PBEsol at r²SCAN's lattice run on hexagonal La2O3 (space group P-3m1), Al on La's site, charge 0, C3 but nearly C3v symmetry finished: mean distance from Al to 4 O neighbours (for the defect's Al) = 1.811 Å